First-principles data

Q: What does transition-state theory on r²SCAN+rVV10 with PBEsol's prefactor give for a lone Au atom adsorbed on Rh(111) with both in-plane lattice constants expanded by 3% (remark: not checked against measurements; the slab's magnetism may be an artefact)?
A: The adatom hop rate per path along the easy diffusion direction at 25 °C is 5.3e+09 s⁻¹, the adatom hop rate per path along the easy diffusion direction at 100 °C is 1.6e+10 s⁻¹ and the adatom hop rate per path along the easy diffusion direction at 250 °C is 5.4e+10 s⁻¹.

Task: estimate the transition-state theory on PBEsol with r²SCAN+rVV10's prefactor result for an individual titanium atom adsorbed on the (111) surface of aluminum under an equibiaxial compressive strain of 1.5% (remark: not checked against measurements; only a scale, as the barrier is under 3 kT).
Answer: adatom hop rate per path along the easy diffusion direction at 250 °C 3.2e+11 s⁻¹ and adatom hop rate per path along the easy diffusion direction at 400 °C 5.1e+11 s⁻¹

Task: estimate the transition-state theory on PBEsol with r²SCAN+rVV10's prefactor result for a lone Bi ad-atom on Cu(100) (remark: the same calculation in r2SCAN+rVV10 missed its lab check on barriers).
Answer: adatom hop rate per path along the easy diffusion direction at 25 °C 710 s⁻¹, adatom hop rate per path along the easy diffusion direction at 100 °C 54000 s⁻¹, adatom hop rate per path along the easy diffusion direction at 250 °C 7.7e+06 s⁻¹ and adatom hop rate per path along the easy diffusion direction at 400 °C 1.2e+08 s⁻¹